Calculated properties

Experimentally, HfO2 (phase not stated) has a smallest direct gap of 5.9 eV.
Q: What does vdW-DF-cx give for rutile HfO2?
A: The calculated minimum direct band gap is 3.826 eV.

Task: estimate the DFT (PBE) result for Ca3FeAl2Si3 (P63/mmc).
Answer: largest single-site spin moment (m_max) 1.750 μ_B

Q: What does revPBE give for Nb6CP5 (P2/m)?
A: The V/N is 16 A^3/atom.

Task: estimate the MACE-MPA-0 (machine-learned potential) result for KLaZr2O6 (Amm2).
Answer: lowest Γ-point phonon frequency excluding acoustic modes (imaginary reported as negative) -35.38 cm⁻¹

In the lab, ZrS2 (P-3m1) shows a band gap of 1.68 eV (C6, indirect).
Task: estimate the GW (G0W0 from PBEsol) result for ZrS2 (P-3m1).
Answer: calculated band gap 1.4 eV

Task: estimate the GFN1-xTB (tight binding) result for InAlP2 (P3m1) (+2% biaxial strain in the (11-20) plane, other dimensions held).
Answer: ΔE vs. the undeformed cell 9.226 meV atom⁻¹ and average of the two in-plane principal stresses (tension taken as positive) 2.979 GPa

Task: estimate the DFT (PBEsol) result for SrAl2SnO6 (I-42m).
Answer: V/N 10 A^3/atom

Task: estimate the DFT (PBE) result for a sheet of WMoS4 (-1.5% biaxial strain in its plane).
Answer: ΔE vs. the undeformed cell 7.542 meV atom⁻¹ and average in-plane stress σ_2D (+ tensile, − compressive) -2.705 N/m